With r2SCAN, we obtain for a sheet of hafnium sulfide HfS₂ (in the PtS₂ lattice) a lowest ω_opt(Γ) (< 0 if imaginary) of 161.1 cm⁻¹.